Computed values

compound  system  theory  remark  initial-state Bader charge of Al (no core hole) [e]  atoms-in-molecules (AIM) charge on Al with the core vacancy present and its charge counted [e]
AlN(0001), with three F for every four top Al atoms  surface Al atom (bonded to 3 N, and to C of the adsorbate; 1.7 Å below the adsorbate-free surface's top heavy atom; Al-N 1.90 to 1.91 Å, Al-adsorbate C 2.08 Å) beside intact adsorbed GaMe3, coverage 1.00 per nm²  r2SCAN on r2SCAN+rVV10 geometries  the slab has an unscreened polarization field; at best metastable, as a reacted form is lower; a bond of the surface opens  2.38  2.56